According to ωB97M-V//ωB97X-D3(BJ), the gas-phase ion-pair formation e⁻ + HfCl4(thf) → HfCl4⁻ + THF⁺ + e⁻ (thf: tetrahydrofuran) (remark: not checked against measurements) has a thermochemical threshold energy at 0 K of 9.05 eV.

At the RPBE ΔSCF on r2SCAN+rVV10 geometries level, a C atom (bonded to 3 H and C) of intact adsorbed EtOH on clean Ir(111) (coverage 0.98 per nm²) (remark: not checked against measurements) shows a core-level C 1s binding-energy shift (relative to C bonded to 3 H and C in gaseous EtOH, after adding the adsorbate-free surface's work function) of -0.92 eV.

At the ωB97X-D3(BJ) level, SnCl4 + SiF2 → Sn(SiClF2)Cl3 (insertion, gas phase) shows an activation entropy at 298 K and 1 bar (from separated reactants, singlet path) of -154.6 J/(mol K) and a zero-point contribution to the activation enthalpy (from separated reactants, singlet path) of 3.4 kJ/mol.

At the DFT-HSE06 level, interstitial copper in alpha-quartz silica (in its lowest form at each charge) (remark: a doubtful state; it may have changed its form; not checked against measurements) shows a transition level above the valence band top at +2% biaxial strain in the (001) plane (+1/-1) of 5.530 eV.